r2SCAN run on Zr5MoRh4 in P4/mmm, #123, (110) slab, 4.7 Å film finished: γ_surf = 1.69 J m-2
r²SCAN+SOC run on ZrTiCu in I4mm, #107, (100) slab, 9.2 Å film (remark: doubtful: it includes the strain energy of another functional's geometry) finished: γ_surf = 2.14 J m-2
PBEsol run on Co4PtNi in Pmm2, #25, (110) slab, 6.2 Å film finished: γ_surf = 2.24 J m-2
r2SCAN run on B2CS in I-42d, #122, (110) slab, 8.8 Å film finished: γ_surf = 1.67 J m-2
r2SCAN run on RuIrCo4 in Amm2, #38, (010) slab, 5.2 Å film (remark: doubtful: it includes the strain energy of another functional's geometry) finished: γ_surf = 2.64 J m-2
r2SCAN run on SrPdSb in P-6m2, #187, (11-20) slab, 11.3 Å film finished: γ_surf = 0.94 J m-2
optB88-vdW run on AgIn4 in I4/m, #87, (110) slab, 19.5 Å film (remark: doubtful: it includes the strain energy of another functional's geometry) finished: γ_surf = 0.42 J m-2
r²SCAN+D4 run on ordered ZnSe0.5Te0.5 in Cm, #8, (010) slab, 8.3 Å film (remark: doubtful: it includes the strain energy of another functional's geometry) finished: γ_surf = 0.43 J m-2